DFT results

PBEsol+D3 run on CdZnS2 [P3m1], +3% biaxial strain in the (11-20) plane finished: computed E_g (direct) = 0.963 eV
HSE06@PBE run on rhombohedral KLaO2 [R-3m], +3.6% (10-10) biaxial strain, out-of-plane dimension fixed finished: computed E_g (direct) = 5.402 eV
HSE06@PBE run on KAlZr2O6 [Amm2] finished: computed E_g (direct) = 5.130 eV
HSEsol run on orthorhombic SrCaTi2O6 [Cmcm], under biaxial strain of -2.25% in the (010) plane finished: computed E_g (direct) = 3.680 eV